DFT results

compound	space group	functional	result
C4H4O3N2	P-1	r²SCAN+rVV10	electron density of states mass 3.5 m_e; effective density of conduction states at 300 K 1.6e+20 per cm³; distance to the next conduction band 0.71 eV; hole mass 5.8 m_e; hole density of states mass 8.8 m_e; effective density of valence states at 300 K 6.5e+20 per cm³
Rb2TlPaF8	I-4m2	r2SCAN	distance to the next valence band 1.22 eV
BiPd2Y	Pmmn	r2SCAN	mean Bader basin volume (Y) 14.8 Å³; mean Bader basin volume (Pd) 20.9 Å³; mean Bader basin volume (Bi) 25.2 Å³
Gd2Zn17	R-3m	r2SCAN	shear modulus 62.9 GPa; Young's modulus 154 GPa; Poisson ratio 0.23; density 8.01 g/cm³; hydrostatic bulk modulus 94.1 GPa; universal anisotropy index 0.03
I4N2Rb5	P2/m	r²SCAN+rVV10 shifted to the HSE06 gap	refractive index at long wavelengths 1.73; electronic permittivity 2.99; refractive index at 589 nm 1.78; birefringence at long wavelengths 0.060; birefringence at 589 nm 0.083; onset of direct absorption at 1 per μm 2.79 eV
C12H20N2O6	P-1	r²SCAN+rVV10	nearest neighbours (H–O) 1.01 Å; nearest neighbours (H–N) 1.02 Å; nearest neighbours (C–H) 1.09 Å; nearest neighbours (C–O) 1.22 Å
Al2Fe9Ta	P4/mmm	r2SCAN	site moments (Ta) -0.62 μB; site moments (Al) -0.16 μB
Co2Hf7Sn2	Imm2	r2SCAN	electrons per atom (filled shells, Hf 5d) 3.0; band centre from the Fermi level (filled shells, Hf 5d) -1.94 eV; electrons per atom (filled shells, Co 3d) 7.9; band centre from the Fermi level (filled shells, Co 3d) -2.24 eV; electrons per atom (filled shells, Sn 5s) 1.4; band centre from the Fermi level (filled shells, Sn 5s) -7.72 eV